Computed values

Task: estimate the HSE06 result for MgInBr3 (R-3).
Answer: calculated direct band gap 3.56 eV

Task: estimate the HSE06 result for SnHfO$_4$ (#30).
Answer: magnetization M 0.00 Bohr magnetons per atom

Q: What does r2SCAN give for In$_3$CuTl$_2$Se$_6$ (#160)?
A: The magnetization M is 0.00 Bohr magnetons per atom.

Task: estimate the a calculation of effective masses (r²SCAN on HSE06's structure, without spin-orbit coupling) result for GaYO$_3$ (#194).
Answer: avg. m$_h$* 1.41 mₑ, electron effective mass for density of states calculations 0.38 mₑ, effective electron mass m$_n$* in the direction of lowest mass 0.36 mₑ, electron effective mass in the heaviest direction 0.43 mₑ, interband spacing to the next-higher band at the electron band edge 1.23 eV and density of states effective mass of holes m$_{dh}$ 2.08 mₑ

Task: estimate the PBEsol with the coupling to phonons result for Pb$_2$TiZr$_3$N$_2$ (#156).
Answer: Sommerfeld coefficient 11.68 mJ/(mol K²)

Q: What does r2SCAN give for delafossite RhPdO$_2$?
A: The phonon-limited resistivity at 300 K along the most conductive direction (r2SCAN) is 9.02 micro-ohm cm, the resistivity ratio of the least conductive to the most conductive direction at the r2SCAN level is 259.58, the electron-phonon resistivity at 77 K in the Ziman approximation is 2.56 micro-ohm cm, the temperature coefficient of the phonon-limited resistivity at 300 K in r2SCAN is 0.36 % per K, the Drude mean free time of electrons at 300 K from the r2SCAN functional is 31.6 fs and the plasma energy ħω_p (r2SCAN) is 3.38 eV.

Task: estimate the r²SCAN+rVV10 result for Zr$_3$NaTe$_3$ (#176).
Answer: maximum on-site magnetic moment 0.97 Bohr magnetons, μ_0M_s 0.00 T, Fermi-level spin polarization magnitude 0.0 % and energy gain of the FM state over the most stable alternative spin configuration -7 meV per magnetic atom

Q: What does r²SCAN, without spin-orbit coupling give for α-ZrNCl (Pmmn)?
A: The average electron effective mass is 0.56 mₑ.

Q: What does r²SCAN, with a core hole give for Rh$_5$NiVHf (#123) (element: Ni)?
A: The average Ni 2p3/2 binding energy (core-hole method) is 852.27 eV and the ΔE$_B$ of Ni 2p3/2 (max − min over sites) is 0.00 eV.

Task: estimate the r2SCAN result for CaPb2O3 (Pmmm).
Answer: theoretical density 6.67 g/cm³, cohesive energy 4.31 eV atom⁻¹ and density of states at the Fermi energy 0.098 per eV per atom

Q: What does r2SCAN give for BeRh$_2$Hf (#225)?
A: The volume per atom is 14.2 Å³ per atom.

Task: estimate the HSE06 result for AlLi$_3$GeO$_5$ (#15).
Answer: calculated E$_g$ 5.50 eV

Q: What does r²SCAN, of the electrons alone give for ordered K0.5Na0.5AuTe (Ibam, orthorhombic)?
A: The optical refractive index is 2.386.

Q: What does r2SCAN give for SnNiNb (#194)?
A: The volume per atom is 16.3 Å³ per atom.

Task: estimate the r²SCAN+rVV10 result for RbLiZnSe2 (P3m1).
Answer: formation enthalpy -1.19 eV atom⁻¹

Q: What does r2SCAN give for NbNa$_2$SbO$_6$ (#14)?
A: The magnetization M is 0.00 Bohr magnetons per atom.

Task: estimate the r2SCAN result for CrB-type NiHf.
Answer: theoretical density 12.32 g/cm³, decomposition energy (negative if stable) -76 meV/atom, cohesive energy 6.01 eV atom⁻¹ and density of states at the Fermi energy 0.56 per eV per atom

Task: estimate the PBEsol result for Na2SrSe2 (P-3m1).
Answer: formation enthalpy -1.44 eV atom⁻¹

Task: estimate the r2SCAN result for La2IO6Cl (P1).
Answer: calculated E$_g$ 3.35 eV

Q: What does r2SCAN give for rhombohedral BiAlO3 (R3c)?
A: The Fröhlich electron–LO-phonon coupling constant α for the conduction band is 1.55, the large electron polaron binding energy is 97.3 meV, the average LO phonon energy is 62 meV, the electronic dielectric constant used for the polaron calculation is 5.43 and the ε$_{static}$ (polaron model input) is 47.6.

Task: estimate the PET-MAD, quasi-harmonic to first order (on a structure that the potential relaxed and DFT didn't) result for NaNbTe2 (sodium niobium telluride) (P63/mmc, No. 194).
Answer: MLIP-predicted CLTE at T = 300 K, averaged over the three axes 13.0 ppm/°C, Grüneisen γ (300 K, ML potential) 1.18, a-axis CTE at 300 K (MLIP) 6.4 ppm/°C, linear thermal expansivity parallel to b at T = 300 K (machine-learned force field) 6.4 ppm/°C and thermal expansion coefficient along the c axis at 300 K from a machine-learned potential 26.4 ppm/°C

Q: What does r2SCAN give for Zn$_4$P$_2$Se (#137)?
A: The magnetization M is 0.00 Bohr magnetons per atom.

Task: estimate the r2SCAN result for SnCdBi$_2$O$_6$ (#146).
Answer: calculated E$_g$ 3.45 eV

Task: estimate the r2SCAN result for sodium digermanate (#129).
Answer: theoretical density 4.15 g/cm³, decomposition energy (negative if stable) 42 meV/atom and cohesive energy 4.56 eV atom⁻¹

Task: estimate the Boltzmann equation in PET-MAD (on a structure that the potential relaxed and DFT didn't) result for Zn$_2$CaAs$_2$ (#164) (temperature: 300, grain: 50).
Answer: average lattice thermal conductivity at 300 K from the Boltzmann transport equation with a machine-learned potential 4.30 W/(m K), κ$_L$ along the highest-κ$_L$ direction (BTE, MLIP, 300 K) 4.80 W/(m K), smallest eigenvalue of κ$_{lat}$ (ML potential, phonon BTE, T = 300 K) 3.10 W/(m K), ratio of maximum to minimum directional lattice thermal conductivity at 300 K from the Boltzmann transport equation with a machine learning interatomic potential 1.54, isotopically pure mean κ$_L$ at 300 K (MLIP, BTE) 4.30 W/(m K) and mean ratio of phonon linewidth to phonon frequency at 300 K from the Boltzmann equation with MLIP force constants 2.4 %

Q: What does HSE06 give for PbNa$_2$Cs$_6$ (#225)?
A: The calculated E$_g$ is 0.00 eV.

Task: estimate the a learned potential, at 300 K with vibrations, on a structure that the potential relaxed and DFT didn't result for FeLuB$_2$ (#62).
Answer: V(300 K) from an ML potential including phonons 11.09 Å³ per atom

Q: What does r2SCAN give for Heusler InPt$_2$Lu?
A: The formation enthalpy is -1.02 eV atom⁻¹.

Q: What does HSE06 give for ordered Cs$_{0.5}$Li$_{0.5}$Cl (#129)?
A: The calculated direct band gap is 6.72 eV.

Task: estimate the r2SCAN result for MgCN2 (R3m).
Answer: volume per atom 13.2 Å³ per atom

Task: estimate the r2SCAN result for ThAu (Cmcm).
Answer: theoretical density 13.52 g/cm³, decomposition energy (negative if stable) -29 meV/atom and density of states at the Fermi energy 0.82 per eV per atom

Task: estimate the HSE06 result for CdGaPS (Cc).
Answer: magnetization M 0.00 Bohr magnetons per atom